Simulation summary

Q: What does r2SCAN+rVV10 shifted to the HSE06 gap give for monoclinic AsSe2 (C2, No. 5)?
A: The calculated E_onset − Eg is 0.13 eV, the direct optical absorption onset E_onset at 10 μm⁻¹ is 2.37 eV, the direct absorption coefficient at 589 nm is 6.3 per μm and the theoretical maximum power conversion efficiency of a 0.5 μm thick solar cell from direct absorption is 22.8 %.

Q: What does r2SCAN shifted to the HSE06 gap give for monoclinic CuCrZrS4 (P2, No. 3)?
A: The calculated E_onset − Eg is 0.21 eV, the direct optical absorption onset E_onset at 10 μm⁻¹ is 1.95 eV, the direct absorption coefficient at 589 nm is 22 per μm and the theoretical maximum power conversion efficiency of a 0.5 μm thick solar cell from direct absorption is 24.7 %.

Q: What does r2SCAN shifted to the HSE06 gap give for orthorhombic AgGaS2 (Pmn21, No. 31)?
A: The calculated E_onset − Eg is 0.14 eV, the direct optical absorption onset E_onset at 10 μm⁻¹ is 2.48 eV, the direct absorption coefficient at 589 nm is 5.5 per μm and the theoretical maximum power conversion efficiency of a 0.5 μm thick solar cell from direct absorption is 19.5 %.

Task: estimate the r2SCAN+rVV10 shifted to the HSE06 gap result for orthorhombic KLiThTe3 (Cmcm, No. 63).
Answer: calculated E_onset − Eg 0.34 eV, direct optical absorption onset E_onset at 10 μm⁻¹ 2.78 eV, direct absorption coefficient at 589 nm 0.00 per μm and theoretical maximum power conversion efficiency of a 0.5 μm thick solar cell from direct absorption 11.1 %

Task: estimate the r2SCAN shifted to the HSE06 gap result for tetragonal K2NaTcO4 (I-4, No. 82).
Answer: calculated E_onset − Eg 0.27 eV, direct optical absorption onset E_onset at 10 μm⁻¹ 2.42 eV, direct absorption coefficient at 589 nm 0.00 per μm and theoretical maximum power conversion efficiency of a 0.5 μm thick solar cell from direct absorption 11.5 %

Task: estimate the r2SCAN shifted to the HSE06 gap result for AuIn2PuO8 (C2/m).
Answer: calculated E_onset − Eg 0.37 eV, direct optical absorption onset E_onset at 10 μm⁻¹ 2.94 eV, direct absorption coefficient at 589 nm 0.048 per μm and theoretical maximum power conversion efficiency of a 0.5 μm thick solar cell from direct absorption 13.7 %

Task: estimate the r2SCAN+U shifted to the HSE06 gap result for AuCrO2 (R-3m).
Answer: calculated E_onset − Eg 0.54 eV, direct optical absorption onset E_onset at 10 μm⁻¹ 2.81 eV, direct absorption coefficient at 589 nm 0.00 per μm and theoretical maximum power conversion efficiency of a 0.5 μm thick solar cell from direct absorption 5.7 %

Q: What does r2SCAN+rVV10 shifted to the HSE06 gap give for monoclinic Rb3LiPu2S6 (C2/m, No. 12)?
A: The calculated E_onset − Eg is 0.20 eV, the direct optical absorption onset E_onset at 10 μm⁻¹ is 2.14 eV, the direct absorption coefficient at 589 nm is 7.8 per μm and the theoretical maximum power conversion efficiency of a 0.5 μm thick solar cell from direct absorption is 23.1 %.

Task: estimate the r2SCAN shifted to the HSE06 gap result for RbIrPoO6 (P312).
Answer: calculated E_onset − Eg 0.08 eV, direct optical absorption onset E_onset at 10 μm⁻¹ 0.91 eV, direct absorption coefficient at 589 nm 34 per μm and theoretical maximum power conversion efficiency of a 0.5 μm thick solar cell from direct absorption 26.3 %

Q: What does r2SCAN shifted to the HSE06 gap give for orthorhombic MgAlCrS4 (Imma, No. 74)?
A: The calculated E_onset − Eg is 0.39 eV, the direct optical absorption onset E_onset at 10 μm⁻¹ is 2.99 eV, the direct absorption coefficient at 589 nm is 0.00 per μm and the theoretical maximum power conversion efficiency of a 0.5 μm thick solar cell from direct absorption is 8.9 %.

Task: estimate the r2SCAN shifted to the HSE06 gap result for hexagonal ZrV4S8 (P63/mmc, No. 194).
Answer: calculated E_onset − Eg 0.01 eV, direct optical absorption onset E_onset at 10 μm⁻¹ 1.13 eV, direct absorption coefficient at 589 nm 37 per μm and theoretical maximum power conversion efficiency of a 0.5 μm thick solar cell from direct absorption 31.9 %

Task: estimate the r2SCAN+rVV10 shifted to the HSE06 gap result for monoclinic BaAu2GeSe2S2 (C2, No. 5).
Answer: calculated E_onset − Eg 1.02 eV, direct optical absorption onset E_onset at 10 μm⁻¹ 2.89 eV, direct absorption coefficient at 589 nm 0.46 per μm and theoretical maximum power conversion efficiency of a 0.5 μm thick solar cell from direct absorption 13.5 %

Q: What does r2SCAN+U shifted to the HSE06 gap give for TlNiTeO6 (P42nm)?
A: The calculated E_onset − Eg is 0.06 eV, the direct optical absorption onset E_onset at 10 μm⁻¹ is 1.35 eV, the direct absorption coefficient at 589 nm is 45 per μm and the theoretical maximum power conversion efficiency of a 0.5 μm thick solar cell from direct absorption is 30.8 %.

Task: estimate the r2SCAN+rVV10 shifted to the HSE06 gap result for monoclinic Ac2NpN2Te2 (C2/m, No. 12).
Answer: calculated E_onset − Eg 0.00 eV, direct optical absorption onset E_onset at 10 μm⁻¹ 1.11 eV and theoretical maximum power conversion efficiency of a 0.5 μm thick solar cell from direct absorption 30.8 %

Task: estimate the r2SCAN+rVV10 shifted to the HSE06 gap result for orthorhombic ScGaTe3 (Pnma, No. 62).
Answer: calculated E_onset − Eg 0.33 eV, direct optical absorption onset E_onset at 10 μm⁻¹ 2.03 eV, direct absorption coefficient at 589 nm 12 per μm and theoretical maximum power conversion efficiency of a 0.5 μm thick solar cell from direct absorption 23.9 %

Task: estimate the r2SCAN+rVV10 shifted to the HSE06 gap result for triclinic PdH2I4 (P-1, No. 2).
Answer: calculated E_onset − Eg 0.39 eV, direct optical absorption onset E_onset at 10 μm⁻¹ 2.58 eV, direct absorption coefficient at 589 nm 1.3 per μm and theoretical maximum power conversion efficiency of a 0.5 μm thick solar cell from direct absorption 14.8 %

Task: estimate the r2SCAN+U shifted to the HSE06 gap result for trigonal NiRhF6 (P312, No. 149).
Answer: calculated E_onset − Eg 0.10 eV, direct optical absorption onset E_onset at 10 μm⁻¹ 3.37 eV, direct absorption coefficient at 589 nm 2.2 per μm and theoretical maximum power conversion efficiency of a 0.5 μm thick solar cell from direct absorption 13.7 %

Q: What does r2SCAN+U shifted to the HSE06 gap give for Ba2NiPtO6 (P-3m1)?
A: The calculated E_onset − Eg is 0.04 eV, the direct optical absorption onset E_onset at 10 μm⁻¹ is 2.61 eV, the direct absorption coefficient at 589 nm is 0.00 per μm and the theoretical maximum power conversion efficiency of a 0.5 μm thick solar cell from direct absorption is 11.6 %.

Task: estimate the r2SCAN+U shifted to the HSE06 gap result for monoclinic Na3FeO4 (P2/c, No. 13).
Answer: calculated E_onset − Eg 0.10 eV, direct optical absorption onset E_onset at 10 μm⁻¹ 2.75 eV, direct absorption coefficient at 589 nm 0.00 per μm and theoretical maximum power conversion efficiency of a 0.5 μm thick solar cell from direct absorption 11.3 %

Task: estimate the r2SCAN+U+rVV10 shifted to the HSE06 gap result for orthorhombic In2VBr5 (Fmm2, No. 42).
Answer: calculated E_onset − Eg 0.21 eV, direct optical absorption onset E_onset at 10 μm⁻¹ 3.77 eV, direct absorption coefficient at 589 nm 0.00 per μm and theoretical maximum power conversion efficiency of a 0.5 μm thick solar cell from direct absorption 10.9 %

Q: What does r2SCAN+rVV10 shifted to the HSE06 gap give for K5CaTaP4 (Cc)?
A: The calculated E_onset − Eg is 0.17 eV, the direct optical absorption onset E_onset at 10 μm⁻¹ is 2.60 eV, the direct absorption coefficient at 589 nm is 0.00 per μm and the theoretical maximum power conversion efficiency of a 0.5 μm thick solar cell from direct absorption is 16.8 %.

Task: estimate the r2SCAN shifted to the HSE06 gap result for Ca3SiH2 (Cmcm).
Answer: calculated E_onset − Eg 0.46 eV, direct optical absorption onset E_onset at 10 μm⁻¹ 1.71 eV, direct absorption coefficient at 589 nm 52 per μm and theoretical maximum power conversion efficiency of a 0.5 μm thick solar cell from direct absorption 17.5 %

Q: What does r2SCAN+rVV10 shifted to the HSE06 gap give for tetragonal Ra2HfSe4 (I4/mmm, No. 139)?
A: The calculated E_onset − Eg is 0.18 eV, the direct optical absorption onset E_onset at 10 μm⁻¹ is 2.52 eV, the direct absorption coefficient at 589 nm is 1.3 per μm and the theoretical maximum power conversion efficiency of a 0.5 μm thick solar cell from direct absorption is 24.4 %.

Task: estimate the r2SCAN shifted to the HSE06 gap result for CaBiIn2O6 (R3).
Answer: calculated E_onset − Eg 0.41 eV, direct optical absorption onset E_onset at 10 μm⁻¹ 1.28 eV, direct absorption coefficient at 589 nm 0.00 per μm and theoretical maximum power conversion efficiency of a 0.5 μm thick solar cell from direct absorption 12.0 %